Computed values

PBEsol run on C2HfSi(11-20) surface [P63mc], film 8.4 angstroms in thickness finished: electron affinity = 3.14 eV
PET-MAD-S 1.6 (machine-learned potential) run on C2SiW [P3m1], V(C)⁰ (next to 1 Si and 3 W), supercell size: 32 atoms, reference: pure elements finished: formation energy = 0.61 eV
SevenNet-0 (machine-learned potential) run on fcc In finished: elastic constant C11 = 31.98 GPa, elastic constant C12 = 29.36 GPa, elastic constant C44 = -0.27 GPa
PBEsol run on ordered AlP0.4As0.6 [R3m] finished: transverse speed of sound in a polycrystal = 3.617 km/s, elastic Debye temperature = 428.4 K
revPBE run on CdSb [Pbca], (001) surface, 17.1 Å film finished: ionization potential = 4.29 eV
r2SCAN run on niobium molybdenum nitride NbMoN2 [Pmm2], W(Nb), 1 out of 8 finished: substitution energy = 2.27 eV
LDA run on Co3Se4 [C2/m], (001) surface, 10.6 Å film finished: work function = 5.03 eV
PBEsol run on Hf2NbN3 [Immm], (001) surface, 4.7 Å film finished: mean distance to the nearest neighbour = 2.168 Å, distance between the film's outermost nuclei = 2.994 Å, shortest distance between two atoms = 2.160 Å
r2SCAN run on scandium indium gallium nitride Sc3In2GaN6 [P2/m] (remark: doubtful: it includes the strain energy of another functional's geometry) finished: formation energy = -1.06 eV/atom
PET-OMat-S (machine-learned potential) run on In4GaSbAs4 [Imm2] finished: formation energy = -0.22 eV/atom
PBEsol run on AsGaInP(010) surface [Pm], film 10.2 angstroms in thickness finished: mean distance to the nearest neighbour = 2.417 Å, distance between the film's outermost nuclei = 8.948 Å, shortest distance between two atoms = 2.319 Å
PBEsol run on titanium niobium nitride TiNbN2 [Pmm2] (remark: doubtful: it includes the strain energy of another functional's geometry) finished: formation energy = -1.46 eV/atom
r2SCAN run on Ta2Se8I [I422] finished: theoretical band gap = 0.00 eV [experiment: band gap = 0.26 eV (Peierls (CDW) gap 2Δ, below the Peierls transition, resistivity)]
PBEsol run on intermetallic NbW(100) surface [Cmmm], film 6.4 angstroms in thickness finished: mean distance to the nearest neighbour = 2.643 Å, distance between the film's outermost nuclei = 4.769 Å, shortest distance between two atoms = 2.606 Å
LDA run on BN [P-6m2], sheet, 2-layer-thick film finished: cleavage energy = 0.16 J/m2
PBEsol run on hR3-CaSi2, V(Ca)⁰, -1.2% biaxial strain in the (0001) plane, 48-atom supercell finished: density of states within about 0.4 eV of the Fermi level = 0.190 states/eV per atom
PBE+D3(BJ) run on OSb2Te2 [C2/m] finished: lattice constant a = 11.74 Å, lattice constant b = 4.201 Å, lattice constant c = 11.06 Å, density = 6.504 g/cm³, mean distance to the nearest neighbour = 2.529 Å, β of the conventional cell = 105.5 °
PW91 run on CdZnS2 [P63mc], (10-10) surface, 3.5 Å film finished: theoretical smallest direct gap = 2.128 eV
LAK run on Al3As4In2Sb [Cm], Sb(i)⁰, supercell size: 30 atoms finished: theoretical gap between filled and empty levels = 0.026 eV
PBE run on GeSiTi, (010) film, approximately 8 Å thick, indexed in the ordered unit cell, with Ta on the outermost Ge sites finished: density of states within about 0.2 eV of the Fermi level = 0.712 states/eV per atom
MACE-MPA-0+D3(BJ) (machine-learned potential) run on lithium hafnium oxide Li2HfO3 [C2/c], (010) slab, film 4.5 angstroms in thickness finished: surface energy = 3.01 J/m2
PBEsol run on FeCoPdNi [Pmmm] finished: density of states within about 0.4 eV of the Fermi level = 0.818 states/eV per atom, spin polarisation near the Fermi level = -54.51 %, largest spin moment on one atom = 2.850 μB
LAK run on gallium aluminum phosphide GaAl6P7 [Cm], Hg(Al) (site 3 of 6), 1 out of 18 (remark: doubtful: it includes the strain energy of another functional's geometry) finished: substitution energy = 3.55 eV
PBEsol run on Pb4SnSe5 [R-3m], Sb substituting for Pb (site 1 of 2), 25% Sb finished: lattice constant a = 4.347 Å, lattice constant c = 50.30 Å, mean distance from the doped site to its 6 nearest neighbours = 2.924 Å, change in volume per atom = -1.977 %
PET-MAD-S 1.6 (machine-learned potential) run on ordered Sc0.8In0.2N [C2/m] finished: lowest optical phonon at the zone centre (negative if imaginary) = 141.0 cm⁻¹
PBEsol run on cesium rubidium barium iodide Cs3RbBa4I12 [Pm] finished: mean distance from Cs to its 8 nearest neighbours = 3.907 Å, mean distance from Rb to its 8 nearest neighbours = 3.822 Å
PBE run on Al3Zn [Pm-3m], (111) surface, 13.9 Å film finished: surface energy = 0.73 J/m2
LDA run on Ge3Si7VW4 [Cm], Vac(Si)⁰ (site 4 of 7), supercell size: 30 atoms, reference: pure elements (remark: doubtful: it includes the strain energy of another functional's geometry) finished: formation energy = 3.07 eV
PBEsol run on GeSiO4 [Pmn21], (100) surface, 5.6 Å film finished: surface energy = 1.28 J/m2
PBE+D3(BJ) run on CdI2-type MgI2 [P-3m1], sheet, 1 layer finished: ionization potential = 6.34 eV
PBEsol run on intermetallic Ta2W2Mo(010) surface [Fmm2], film 9.1 angstroms in thickness finished: work function = 4.83 eV
PBE run on HfTiTa2Si8 [Pm], neutral Si vacancy (site 5 of 8), 24-atom cell finished: density of states within about 0.4 eV of the Fermi level = 0.312 states/eV per atom